Simulation summary

formula  case  functional  remark  surface energy (mean of both faces) [J/m2]
substrate-free Hf0.5Zr0.5O2 film 16 cation layers thick, cut parallel to the (011) plane of the monoclinic P21/c crystal  alternating Hf/Zr atomic layers, clean surfaces  PBEsol in Quantum ESPRESSO on r²SCAN+rVV10 geometries  not checked against measurements  1.56